DFT results

Task: estimate the RPBE//r2SCAN+rVV10 result for the reaction Hf* + 4 F* + Hacac(g) → Hf vacancy + HfF3(acac)(g) + HF(g) at a top Hf atom (originally bonded to 6 F) on (100) HfF4 surface (1.52 nm² cell) (remark: r2SCAN+rVV10 missed its lab check on which materials etch).
Answer: overall reaction energy per atom removed 0.85 eV

Q: What does r2SCAN+rVV10 give for the etch reaction AlF3(s) + HCl(g) → AlF2Cl(g) + HF(g) of bulk crystalline AlF3 (R-3c)?
A: The overall reaction energy per atom removed is 3.64 eV.

Q: What does HSE06-D3(BJ)//r2SCAN+rVV10 give for the reaction Al* + 3 F* + 2 H2(g) → Al vacancy + AlH2F(g) + 2 HF(g) at a top Al atom (originally bonded to 3 O and 3 F) on α-Al2O3(0001) slab with a fluorinated surface holding 15.3 F per nm² (1.37 nm² cell) (remark: r2SCAN+rVV10 missed its lab check on which materials etch)?
A: The overall reaction energy per atom removed is 7.71 eV.

Q: What does r2SCAN+rVV10 give for the reaction Zr* + 4 F* + Al(CH3)3(g) → Zr vacancy + ZrF3(CH3)(g) + AlF(CH3)2(g) at a top Zr atom (originally bonded to 6 F) on amorphous-phase ZrF4 (1.39 nm² cell) (remark: this method missed its lab check on which materials etch; one site of one small amorphous model)?
A: The overall reaction energy per atom removed is 3.19 eV.

Q: What does ωB97M-V//r2SCAN+rVV10 give for the reaction Hf* + 4 Cl* + 2 CH3OH(g) → Hf vacancy + HfCl2(OCH3)2(g) + 2 HCl(g) at a top Hf atom (originally bonded to 4 O and 3 Cl) on chlorinated monoclinic HfO2(-111), with 9.2 Cl per nm² (1.31 nm² cell) (remark: r2SCAN+rVV10 missed its lab check on which materials etch; includes the strain of a crowded layer; may include a rearrangement of the surface)?
A: The overall reaction energy per atom removed is 1.97 eV.